DFT results

With PBEsol+U, we obtain for KNa2VO4 (I-42m) a calculated widest DOS gap near the Fermi level E$_{F}$ of 4.130 eV and a calculated HOMO-LUMO gap of 4.130 eV.
Calculations on the (010) surface of MoRuAl4 (Cmmm) (12.7 Å film) with r2SCAN yield a D(E) averaged from about 0.2 eV below to about 0.2 eV above E$_{F}$ of 0.586 states/eV per atom.
With HISS, we obtain for AgNbHf$_{2}$ (P4/mmm, tetragonal) a D(E) averaged from about 0.2 eV below to about 0.2 eV above E$_{F}$ of 0.773 states/eV per atom and a mean magnitude of the group velocity on the Fermi surface of 4.768 10⁵ m/s.
Calculations on a neutral O vacancy (site 2 of 2) in LaCu2InO4 (P-3m1) (32-atom cell) with HSE06 yield a calculated widest DOS gap near the Fermi level E$_{F}$ of 1.676 eV and a calculated HOMO-LUMO gap of 1.676 eV.